Within ωB97M-V//r2SCAN+rVV10, a neutral P atom on N's site in H-covered GaN(0001) surface (3/4 ML H, 1.05 nm² supercell) (remark: r2SCAN+rVV10 missed its lab check; includes a rearrangement of the surface) is found to have a ΔE_seg (L6 → L4), <0 favourable of -0.26 eV.